## bixbyite In2O3 (space group Ia-3), Si on In's site next to interstitial H, charge +2, C1 symmetry, local vibrational mode: the highest of 7, mainly a stretch of O-H
r2SCAN results
remark: rough, as the stretch pulls hard on its neighbours
Δω_harm (H→D at the defect): -922.8 cm⁻¹
harmonic frequency ratio r = ω(H)/ω(D) for deuterium substitution of the defect's hydrogen: 1.375
harmonic isotopic shift on replacing ¹⁶O with ¹⁸O at a site 0.98 Å from the defect's H: -10.7 cm⁻¹

## m-hafnium oxide, C_O–C_O center, charge -1, at a 4-fold site of O and a 3-fold site of O, C1 symmetry, local vibrational mode: the only one, mainly a stretch of C-C
r2SCAN results
remark: its lab check passed, but had no case like this
change in harmonic wavenumber when both of the defect's carbon-12 atoms are replaced by carbon-13: -42.1 cm⁻¹

## diamond cubic Si (space group Fd-3m), C on Si's site next to interstitial C, charge 0, D2d symmetry, local vibrational mode: the 2nd highest of 3, 2-fold degenerate
r2SCAN results
remark: the ground state's spin is unsure
change in harmonic wavenumber when both of the defect's carbon-12 atoms are replaced by carbon-13: -23.6 cm⁻¹

## hafnium silicate (space group I41/amd), H_i–P_Si center, charge 0, Cs symmetry, local vibrational mode: the 5th highest of 6, in a phonon gap
r2SCAN results
remark: its lab check passed, but had no case like this
Δω_harm (H→D at the defect): -51.5 cm⁻¹
harmonic frequency ratio r = ω(H)/ω(D) for deuterium substitution of the defect's hydrogen: 1.066

## low quartz (silica), H_i–Sn_Si center, charge -1, C1 symmetry, local vibrational mode: the 2nd highest of 2, a bend or wag of H across its bond to O, in a phonon gap
r2SCAN results
remark: its lab check passed, but had no case like this; less sure, as it changed much in a smaller cell
harmonic isotopic shift on replacing ¹⁶O with ¹⁸O at a site 0.99 Å from the defect's H: -17.1 cm⁻¹

## corundum (alumina), H_i–C_Al center, charge +2, C1 symmetry, local vibrational mode: the 5th highest of 6, a bend or wag of H across its bond to O
r2SCAN results
remark: may depend on the cell's size and k-points
harmonic isotopic shift on replacing ¹⁶O with ¹⁸O at a site 1.01 Å from the defect's H: -3.5 cm⁻¹

## gallium nitride, Mg_Ga–B_Ga center, charge -1, C1 symmetry, local vibrational mode: the 6th highest of 8, in a phonon gap
r2SCAN results
remark: its lab check passed, but had no case like this
isotopic shift Δν in the harmonic approximation (¹⁰B relative to ¹¹B at the B atom of the defect): 4.1 cm⁻¹

## 4H-silicon carbide (space group P63mc), C_i–P_Si center, 4H polytype, charge +1, Cs symmetry, local vibrational mode: the 4th highest of 4, in a phonon gap
r2SCAN results
remark: its lab check passed, but had no case like this; the ground state's spin is unsure
Δω_harm (¹²C→¹³C at defect C): -4.6 cm⁻¹